Calculated properties

- CuLi5S3 (Imm2), Ni at the Cu position (NiCu): the study of a defect (r2SCAN, against HSE06's band edges) defect formation enthalpy at mid-gap EF under the growth conditions most favourable to the defect 0.96 eV
- MgDyCsSe3 (Cmcm), As at the Se position (AsSe): the study of a defect (r2SCAN, against HSE06's band edges) defect formation enthalpy at mid-gap EF under the growth conditions most favourable to the defect 0.79 eV